Calculated properties

interstitial H in the HfO2/Ge(001) interface region, 3.8 Å into the amorphous HfO2 from interface 1, the upper (001) face of Ge against HfO2, bonded to 1 O at charge +1, bonded to 3 Hf at charge -1
functional: r2SCAN
remark: one site in one model; shallow levels aren't counted; includes a wider rearrangement of the stack; its depth differs with its charge
q for all EF within the Ge band gap: 1 e

B replacing the dangling-bond Ge (backed by two Ge and one O) near GeO2 on Ge(001), at a depth of 0.8 Å in the Ge from interface 1
functional: r2SCAN
remark: one site in one model; shallow levels aren't counted
q for all EF within the Ge band gap: 0.00 e